Computed values

r2SCAN+D3(BJ) gives a 2D sheet of Sb$_{2}$SeTe$_{2}$ in R3m (1 ML) an average nearest-neighbor distance ⟨d$_{NN}$⟩ of 2.947 Å, a height difference Δz between the highest and lowest atoms of 7.255 Å and a length of lattice vector a of 4.177 Å.
PBEsol gives CoNiSi$_{4}$(101) surface in P4/mmm (12.3 Å thick) an average nearest-neighbor distance ⟨d$_{NN}$⟩ of 2.285 Å, a film thickness measured between the outermost atomic centers of 10.60 Å and a closest atom–atom distance of 2.254 Å.